Calculated properties

Q: What does PBEsol on r2SCAN+rVV10 geometries give for a free-standing Hf<sub>0.5</sub>Zr<sub>0.5</sub>O<sub>2</sub> slab (parent phase: polar orthorhombic Pca21, orientation: (111), cation layers: 5) (spontaneous polarization along c, Hf and Zr on alternating atomic planes, 2 F⁻ per 45 Å² added at the positive surface with an equal number of O exchanged for F at the negative one) (remark: not checked against measurements)?
A: The vacuum level at the polarization's positive face minus that at its negative face is 0.09 eV.